First-principles data

Q: What does transition-state theory on rev-vdW-DF2//r²SCAN+rVV10 give for the reaction HfCp(NMe2)3 → C11H22HfN3* + H* (by C-H scission; HfCp(NMe2)3 = (cyclopentadienyl)tris(dimethylamido)hafnium) at a full inhibitor layer of benzenethiol (bound by PhSH → C6H5* + S* + ½ H2; 1.9 per nm²), less one molecule per cell, on clean Ru(0001) (1.57 nm² cell, gas at 10 Pa) (remark: not checked against measurements; assumes that the H is carried off; with estimated vibrations)?
A: The log10 of net reaction events per site per second at 150 °C, disregarding competing reactions is 3.8, the log10 of net reaction events per site per second at 250 °C, disregarding competing reactions is 4.0 and the log10 of net reaction events per site per second at 350 °C, disregarding competing reactions is 2.8.

Q: What does RPBE//r²SCAN+rVV10 give for the etch step (*N)2SiF2 + HF(g) → (*N)SiF3 + *NH (HF breaking the Si-N back bond; once the site has reacted with 1 HF) on amorphous Si$_3$N$_4$ surface with 4.3 F/nm² and 4.3 NH/nm² (at the Si that starts bonded to F at 1.58, F at 1.58, N at 1.72 and N at 1.74 Å, whose 1.72 Å bond breaks, 1.16 nm² cell) (remark: r2SCAN+rVV10 missed its lab check on barriers; its edge-sharing tetrahedra may be unusually reactive; one patch of a glass that a learned potential made; one site of one small amorphous model; the surface is metastable, as it has a lower form)?
A: The activation barrier relative to the adsorbed reactants is 1.18 eV, the transition state energy E$_{TS}$ referenced to the free reactants is 1.03 eV and the back-reaction barrier is 1.72 eV.

Q: What does ωB97M-V//ωB97X-D3(BJ) give for the fragmentation of gaseous NbS$_2$⁺ to NbS⁺ and a neutral S atom (remark: not checked against measurements; unsure, as CCSD(T) disagrees)?
A: The ΔE$_{diss}$(0 K) is 4.10 eV.

Task: estimate the HSE06 hybrid DFT result for Ir on Si's site in alpha-quartz SiO2 (P3221) (charge -3, spin 1, about C1 symmetry, nucleus: Ir with 4 O at 1.91 to 2.18 Å and 1 Si at 2.23 Å, part of the defect and with the most spin) (remark: transition-metal guests' couplings missed their lab check; the ground state is unsure; the orbital term is left out, and may be large; the isotropic part lacks core polarization; in a test radical the isotropic part was over 25% off the all-electron value).
Answer: axial ¹⁹³Ir hyperfine coupling b (A∥ = a + 2b) -14.2 MHz

Task: estimate the LAK + Boltzmann transport with a constant mean free path result for PdLi$_3$ (Fm$\bar{3}$m) (r2SCAN structure) (remark: the same calculation in r2SCAN missed its lab check).
Answer: ordinary low-field Hall coefficient R$_H$ at 295 K (negative for electrons) 2.71 ×10⁻¹⁰ m³/C

Q: What does PBE0-D3(BJ) give for the gas-phase reaction BMe2Ph → BMe2 + Ph (remark: not checked against measurements)?
A: The bond dissociation enthalpy at 298 K is 471.3 kJ/mol and the ΔrS(298 K, 1 bar) is 187 J/(mol K).

Task: estimate the harmonic transition-state theory on r²SCAN+rVV10//rev-vdW-DF2 result for Si$_3$H$_8$* → SiH$_3$SiH$_2$SiH$_2$* + H* on Si-terminated TiSi(210) (b < c < a) (remark: the same calculation in rev-vdW-DF2 missed its lab check on barriers; it probably has a faster way to split).
Answer: log10 of the reaction probability per gas-surface collision at 300 °C 0.0

Task: estimate the rev-vdW-DF2 result for 2L BN (parallel stacking, Ab Bc → Ab Ca sliding) (at +2% biaxial strain, sites lettered from the bottom, anions in capitals) (remark: not checked against measurements; sensitive to the choice of valence shells).
Answer: interlayer binding energy 19.64 meV/Å^2, sliding energy barrier 4.56 meV per unit cell, area-normalized sliding barrier 0.804 meV/Å^2 and peak shear stress between the layers 271 MPa

Task: estimate the rev-vdW-DF2 result for an overlayer of SiH on Si-terminated TaSi$_2$(10$\bar{1}$2) (1.53 nm² cell) (remark: not checked against measurements; the surface itself rearranges; at best metastable in rev-vdW-DF2).
Answer: adsorbate formation energy averaged over the layer, 13.8 nm⁻², with chemical potentials set by SiH$_4$(g) and H$_2$(g) -0.18 eV and adsorbate formation energy averaged over the layer, 14.4 nm⁻², with chemical potentials set by SiH$_4$(g) and H$_2$(g) -0.11 eV

Task: estimate the HSE06 hybrid DFT result for Si on O's site in HfZrO4 (Cmmm) (on the 4g site with 1 Hf + 2 Zr neighbours at a mean 2.10 Å) (remark: a further charge may be stable).
Answer: maximum stable charge state 6 e and lowest stable defect charge state -4 e

Task: estimate the LAK on r²SCAN geometries result for a Ga atom (bonded to 4 O; 2.43 Å from the defect) at interstitial H (charge +1; as a hydroxyl; nearest metals Ga at 2.4 Å, Zn at 2.5 Å, In at 2.9 Å, Zn at 2.9 Å and Zn at 3.0 Å) in low-density amorphous structure of InGaZnO$_4$ at 5.24 grams per cubic centimetre (remark: such values missed their lab check; a learned potential made the glass; includes a lasting rearrangement of the glass).
Answer: NQCC C_Q for Ga-71 20.2 MHz

Task: estimate the ωB97M-V//ωB97X-D3(BJ) result for the gas-phase dissociative ionization e⁻ + SnF4(NHMe2) → SnF4 + HNMe2⁺ + 2 e⁻ (remark: not checked against measurements).
Answer: thermodynamic threshold energy at 0 K 9.64 eV

Q: What does PBE0-D3(BJ) give for gaseous Ba(thd)2 (thd: 2,2,6,6-tetramethyl-3,5-heptanedionato)?
A: The Ba-O bond distance, center to ligand is 2.527 Å, the IAO atomic charge at the Ba centre is 1.89 e and the q(Ba) of the central atom from Bader analysis is 1.71 e.

Task: estimate the a collision-limit estimate on PBE0-D3(BJ) result for the gas-phase reaction YCp2(NiPr2) → YCp2 + NiPr2 (remark: not checked against measurements).
Answer: log10 of an upper bound on the high-pressure rate constant in s⁻¹ at 200 °C -16.7, log10 of an upper bound on the high-pressure rate constant in s⁻¹ at 300 °C -10.1 and log10 of an upper bound on the high-pressure rate constant in s⁻¹ at 400 °C -5.5

Task: estimate the r²SCAN+rVV10 result for initially bare HfO$_2$($\bar{1}$11) (monoclinic phase), 5.3 O/nm² exchanged, 2 Br in for every O out (1.31 nm² cell) (remark: a rebuilt layer, which a real surface needn't reach).
Answer: average Bader charge before modification on lifted surface Hf bonded to 4 added Br 2.69 e, post-modification mean Bader charge, lifted surface Hf bonded to 4 added Br 2.38 e, initial mean length of the Hf–O back bonds that survive modification, for surface Hf that ends up lifted and bonded to 4 added Br 2.150 Å and average length of the remaining back bonds to O on the modified surface, for lifted surface Hf binding 4 added Br 1.907 Å

Task: estimate the RPA@PBEsol//r²SCAN+rVV10 result for AlMe2Cl adsorbed on Si(111), with one OH on each top Si atom (coverage 0.87 per nm², intact) (remark: not checked against measurements; an idealized termination; counts from the monomer, though the vapour can be largely dimers).
Answer: electronic adsorption energy ΔE$_{ads}$, exothermic negative -1.31 eV